Simulation summary

Crystal, System, Functional, Remark, net number of Cu atoms deposited per unit area per cycle at 400 °C [atoms/nm²]
thermal atomic layer deposition of Cu on Cu(111) using Cu(hfac)2 followed by H2O, "doses: 10 Pa for 2 s then 100 Pa for 10 s, with 5 s purges, hfac: hexafluoroacetylacetonate", a mean-field microkinetic model on r²SCAN+rVV10//rev-vdW-DF2 (worse than guessing on published processes), "this model missed its lab check; the precursor already loosens a ligand as it lands; the model has no sink for the precursor's carbon, so any that stays limits growth; saturation is unsure, as dense layers rebuild the surface; self-limited growth, with solid C favoured", 1.1